First-principles data

C18H22CuN4O6 (space group P-1) by r2SCAN+rVV10 -> electron mass (at 17° from the normal to the ab plane) 45 m_e
C5H10N10O2 (space group P-1) by r2SCAN+rVV10 -> electron mass (at 22° from a) 9.8 m_e, electron mass (at 21° from [110]) 17 m_e